K4CdCl6 [R-3c], (10-11) surface, ending in Cl over 2 K, from the bulk band edges by r²SCAN+rVV10 => VBM depth below vacuum 6.3 eV
(100) C7H9Cl4Hg2NO surface [No. 2], top layer H, then Cl, O, H, Cl, C, H and HgC3H3, from the bulk band edges by r²SCAN+rVV10 => VBM depth below vacuum 7.5 eV
C26H20N4O18Tb2 [P-1], (10-1) surface, ending in H (out of CH) over 2 H (out of CH2O), O, half a plane of C2H2O2, CO (out of CH2O), C (out of CH) and C2H, from the bulk band edges by r²SCAN+rVV10 (remark: 4f levels left out) => VBM depth below vacuum 6.9 eV
(110) ordered Ba0.25Sr0.75S surface [No. 123], top layer BaSr3S4, then BaSr3S4, from the bulk band edges by r²SCAN+rVV10 => VBM depth below vacuum 4.7 eV
SrMgO2 [Pnma], (001) surface, ending in O over SrMg, from the bulk band edges by DFT-HSE06 => VBM depth below vacuum 6.9 eV
(001) Ba2P2TeO9 surface [No. 2], top layer O, then Ba, from the bulk band edges by DFT-r2SCAN => VBM depth below vacuum 6.3 eV
(112) Sr3Cu2O5 surface [No. 71], top layer SrO, then SrO, from the bulk band edges by DFT-HSE06 => VBM depth below vacuum 4.3 eV
red lead (Pb3O4), (100) face, top layer Pb (out of PbO2), then 2 O (out of PbO2) and Pb, from the bulk band edges by DFT-r2SCAN => VBM depth below vacuum 4.9 eV
(100) SiO2 surface [No. 14], top layer O, then Si, from the bulk band edges by DFT-HSE06 => VBM depth below vacuum 10.7 eV [experimental value: SiO2 (amorphous): ionisation energy = 9.4 eV]
(103) Ag2CdGeS4 surface [No. 121], top layer Ag, then S, from the bulk band edges by DFT-r2SCAN => VBM depth below vacuum 5.8 eV
CuNbO3F [P-1], (100) surface, ending in F over CuNbO2, from the bulk band edges by DFT-HSE06 => VBM depth below vacuum 8.8 eV
Nb2O5 [P1], (001) surface, ending in 3 O over O, 3 O and 4 Nb, from the bulk band edges by DFT-r2SCAN => VBM depth below vacuum 6.5 eV [experimental value: Nb2O5 (phase not stated): ionisation energy = 7.79 eV]
(10-11) CaZrO3 surface [No. 167], top layer CaO, then O, from the bulk band edges by DFT-r2SCAN => VBM depth below vacuum 6.3 eV
(0001) BaZn2V2O8 surface [No. 147], top layer O, then Zn, from the bulk band edges by DFT-HSE06 => VBM depth below vacuum 9.7 eV
(001) BaCa2Ge3O9 surface [No. 2], top layer O, then 2 O, from the bulk band edges by DFT-r2SCAN => VBM depth below vacuum 6.0 eV
(110) MgAlF5 surface [No. 71], top layer a half layer of F, then F and MgAlF2, from the bulk band edges by DFT-r2SCAN => VBM depth below vacuum 10.1 eV
(100) perovskite SrHfS3 surface, top layer 2 S, then Sr, from the bulk band edges by DFT-r2SCAN => VBM depth below vacuum 6.4 eV
(11-20) BaB12H12 surface [No. 159], top layer a half layer of H, then a half layer of H, a half layer of H, B, BH, B, a half layer of H and B, from the bulk band edges by DFT-r2SCAN => VBM depth below vacuum 8.0 eV
(10-1) C26H28CdN4O8 surface [No. 2], top layer H (out of HO), then H (out of CH3), C, CH, C (out of CH), H (out of CH), C, CH2 (out of CH3), O, H, CH, O (out of HO) and CH4N, from the bulk band edges by DFT-HSE06 => VBM depth below vacuum 5.9 eV
(010) Ca2GeO4 surface [No. 62], top layer a half layer of Ca, then O, from the bulk band edges by DFT-HSE06 => VBM depth below vacuum 6.7 eV
(001) orthorhombic LiCuVO4 surface, top layer a half layer of Li, then 2 O, from the bulk band edges by DFT-r2SCAN => VBM depth below vacuum 6.5 eV
(110) BaAl4S7 surface [No. 31], top layer S, then Ba, from the bulk band edges by DFT-HSE06 => VBM depth below vacuum 6.7 eV
(20-21) LuCuS2 surface [No. 156], top layer S, then Cu, from the bulk band edges by DFT-HSE06 => VBM depth below vacuum 6.1 eV
(100) Sr2Ca2SbAsO surface [No. 107], top layer Sr2Ca2SbAsO, then Sr2Ca2SbAsO, from the bulk band edges by r²SCAN+rVV10 => VBM depth below vacuum 3.7 eV